First-principles data

| Compound | Case | Theory | Remark | Result |
|---|---|---|---|---|
| a bilayer of GaSe-type GaInTe2 (Te-In-Ga-Te from the bottom) on GaSe-type GaInTe2 (Te-Ga-In-Te from the bottom) in AbbA BaaB stacking | sites lettered from the bottom, anions in capitals | DFT-LDA | not checked against measurements | interlayer distance between facing atomic planes 3.197 Å; wavenumber of the rigid-layer shear mode 12.6 cm-1; layer-breathing phonon frequency with the layers treated as rigid 23.2 cm-1 |
| AbC AcB-stacked antiparallel bilayer CaI2 | anion positions in capital letters, lowest atomic plane first | optB86b-vdW | not checked against measurements; sensitive to the choice of valence shells | interlayer distance between facing atomic planes 3.429 Å |